Calculated properties

band alignment (HSE06, as a correction to r²SCAN) run on CaTiN2 in Pmmn, (001) surface, against: water finished: HER driving force of conduction-band electrons at pH 7 from HSE06 = 2.42 eV, E(O₂/H₂O) − EV (HSE06, pH 7) = -1.81 eV, lesser of the available HER and OER overpotentials in neutral water at the HSE06 level = -1.81 eV